Simulation summary

Within HSE06, orthorhombic AlCo2Ti2 (Immm) is found to have a bulk modulus of 175 GPa.

orthorhombic Ba2Bi2Sn (Cmc21) was studied in PET-OMat-S (machine-learned potential), where its bulk modulus equals 23 GPa.

rhombohedral MoO3Zn (R3c) was studied in PBEsol, where its bulk modulus equals 208 GPa.

Within PBEsol, tetragonal AuTa (P4/mmm) is found to have a bulk modulus of 218 GPa.